{"formula": "niobium disilicide", "sg": "P6₂22", "case": "Mn impurity, Δμi ≤ 0 and vacancy E_f ≥ 0 as the only bounds on the rich limits, no limits from other compounds", "xc": "r2SCAN meta-GGA", "remark": "not checked against measurements", "activation energy for interstitial diffusion at equilibrium under Nb-rich conditions, referenced to the most stable site [eV]": 3.69, "activation energy for interstitial diffusion at equilibrium under Si-rich conditions, referenced to the most stable site [eV]": 3.86}
{"formula": "molybdenum monophosphide", "sg": "P-6m2", "case": "Na impurity, Δμi ≤ 0 and vacancy E_f ≥ 0 as the only bounds on the rich limits, no limits from other compounds", "xc": "r2SCAN meta-GGA", "remark": "not checked against measurements", "activation energy for interstitial diffusion at equilibrium under Mo-rich conditions, referenced to the most stable site [eV]": 5.92, "activation energy for interstitial diffusion at equilibrium under P-rich conditions, referenced to the most stable site [eV]": 7.33}
{"formula": "HfC", "sg": "Fm-3m", "case": "dissolved Au, rich limits set by the pure elements or spontaneous vacancies, ignoring other compounds", "xc": "optB86b-vdW on r²SCAN geometries", "remark": "not checked against measurements", "activation energy for interstitial diffusion at equilibrium under Hf-rich conditions, referenced to the most stable site [eV]": 8.00, "activation energy for interstitial diffusion at equilibrium under C-rich conditions, referenced to the most stable site [eV]": 6.58}
{"formula": "niobium(III) nitride", "sg": "P-6m2", "case": "Li impurity, Δμi ≤ 0 and vacancy E_f ≥ 0 as the only bounds on the rich limits, no limits from other compounds", "xc": "PBEsol on r²SCAN geometries", "remark": "not checked against measurements", "activation energy for interstitial diffusion at equilibrium under Nb-rich conditions, referenced to the most stable site [eV]": 5.33, "activation energy for interstitial diffusion at equilibrium under N-rich conditions, referenced to the most stable site [eV]": 7.99}
{"formula": "titanium diboride", "sg": "P6/mmm", "case": "Au impurity, Δμi ≤ 0 and vacancy E_f ≥ 0 as the only bounds on the rich limits, no limits from other compounds", "xc": "optB86b-vdW on r²SCAN geometries", "remark": "not checked against measurements; may not be converged with the cell's size; this route is in doubt", "activation energy for interstitial diffusion at equilibrium under Ti-rich conditions, referenced to the most stable site [eV]": 8.75, "activation energy for interstitial diffusion at equilibrium under B-rich conditions, referenced to the most stable site [eV]": 9.76}
{"formula": "dipalladium silicide", "sg": "P-62m", "case": "Mn impurity, Δμi ≤ 0 and vacancy E_f ≥ 0 as the only bounds on the rich limits, no limits from other compounds", "xc": "RPBE on r²SCAN geometries", "remark": "not checked against measurements", "activation energy for interstitial diffusion at equilibrium under Pd-rich conditions, referenced to the most stable site [eV]": 4.02, "activation energy for interstitial diffusion at equilibrium under Si-rich conditions, referenced to the most stable site [eV]": 3.51}
{"formula": "iridium monosilicide", "sg": "Pnma", "case": "Al impurity, Δμi ≤ 0 and vacancy E_f ≥ 0 as the only bounds on the rich limits, no limits from other compounds", "xc": "r2SCAN meta-GGA", "remark": "not checked against measurements", "activation energy for interstitial diffusion at equilibrium under Ir-rich conditions, referenced to the most stable site [eV]": 3.05, "activation energy for interstitial diffusion at equilibrium under Si-rich conditions, referenced to the most stable site [eV]": 2.82}
{"formula": "zirconium disilicide", "sg": "Cmcm", "case": "Mg impurity, Δμi ≤ 0 and vacancy E_f ≥ 0 as the only bounds on the rich limits, no limits from other compounds", "xc": "RPBE on r²SCAN geometries", "remark": "not checked against measurements", "activation energy for interstitial diffusion at equilibrium under Zr-rich conditions, referenced to the most stable site [eV]": 4.62, "activation energy for interstitial diffusion at equilibrium under Si-rich conditions, referenced to the most stable site [eV]": 3.79}
{"formula": "zirconium(IV) carbide", "sg": "Fm-3m", "case": "Ge impurity, Δμi ≤ 0 and vacancy E_f ≥ 0 as the only bounds on the rich limits, no limits from other compounds", "xc": "PBEsol on r²SCAN geometries", "remark": "not checked against measurements", "activation energy for interstitial diffusion at equilibrium under Zr-rich conditions, referenced to the most stable site [eV]": 7.02, "activation energy for interstitial diffusion at equilibrium under C-rich conditions, referenced to the most stable site [eV]": 6.05}
{"formula": "TiSi", "sg": "Pnma", "case": "dissolved Sb, rich limits set by the pure elements or spontaneous vacancies, ignoring other compounds", "xc": "RPBE on r²SCAN geometries", "remark": "not checked against measurements", "activation energy for interstitial diffusion at equilibrium under Ti-rich conditions, referenced to the most stable site [eV]": 7.14, "activation energy for interstitial diffusion at equilibrium under Si-rich conditions, referenced to the most stable site [eV]": 5.66}
{"formula": "ruthenium monosilicide", "sg": "Pm-3m", "case": "W impurity, Δμi ≤ 0 and vacancy E_f ≥ 0 as the only bounds on the rich limits, no limits from other compounds", "xc": "RPBE on r²SCAN geometries", "remark": "not checked against measurements", "activation energy for interstitial diffusion at equilibrium under Ru-rich conditions, referenced to the most stable site [eV]": 8.24, "activation energy for interstitial diffusion at equilibrium under Si-rich conditions, referenced to the most stable site [eV]": 8.71}
{"formula": "Ta₄N₅", "sg": "I4/m", "case": "Zr impurity, Δμi ≤ 0 and vacancy E_f ≥ 0 as the only bounds on the rich limits, no limits from other compounds", "xc": "PBEsol on r²SCAN geometries", "remark": "not checked against measurements", "activation energy for interstitial diffusion at equilibrium under Ta-rich conditions, referenced to the most stable site [eV]": 5.89, "activation energy for interstitial diffusion at equilibrium under N-rich conditions, referenced to the most stable site [eV]": 8.72}
{"formula": "divanadium nitride", "sg": "P-31m", "case": "Ge impurity, Δμi ≤ 0 and vacancy E_f ≥ 0 as the only bounds on the rich limits, no limits from other compounds", "xc": "PBEsol on r²SCAN geometries", "remark": "not checked against measurements", "activation energy for interstitial diffusion at equilibrium under V-rich conditions, referenced to the most stable site [eV]": 3.39, "activation energy for interstitial diffusion at equilibrium under N-rich conditions, referenced to the most stable site [eV]": 4.95}
{"formula": "Ti", "sg": "P63/mmc", "case": "dissolved Cr", "xc": "optB86b-vdW on r²SCAN geometries", "remark": "the same calculation in r2SCAN missed its lab check; this route is in doubt", "Q_int (equilibrium, from the most stable site) [eV]": 1.17}
{"formula": "zirconium", "sg": "P6₃/mmc", "case": "Li impurity", "xc": "optB86b-vdW on r²SCAN geometries", "remark": "the same calculation in r2SCAN missed its lab check", "Q_int (equilibrium, from the most stable site) [eV]": 1.80}
{"formula": "hafnium diboride", "sg": "P6/mmm", "case": "Mn impurity, Δμi ≤ 0 and vacancy E_f ≥ 0 as the only bounds on the rich limits, no limits from other compounds", "xc": "optB86b-vdW on r²SCAN geometries", "remark": "not checked against measurements; may not be converged with the cell's size; this route is in doubt", "activation energy for interstitial diffusion at equilibrium under Hf-rich conditions, referenced to the most stable site [eV]": 6.54, "activation energy for interstitial diffusion at equilibrium under B-rich conditions, referenced to the most stable site [eV]": 9.67}